When BeO (P63mc) is measured, the electron affinity is 1.5 eV. AM05 predicts that the (10-10) surface of wurtzite BeO in P63mc (9.3 Å film) has an electron affinity of 1.24 eV.
rSCAN gives a nanosheet of NiSO in R3m (1 monolayer) (remark: doubtful) an electron affinity of 5.37 eV.
HSE06@PBE predicts that an Al dopant on a Ge site (AlGe) in a sheet of Sb2Ge3O9 (1 in every 6 substituted) has an electron affinity of 6.19 eV.
PBE+D3(BJ) gives a nanosheet of ordered SnSe0.75S1.25 in Cm (2-layer-thick film) (remark: doubtful) an electron affinity of 5.35 eV.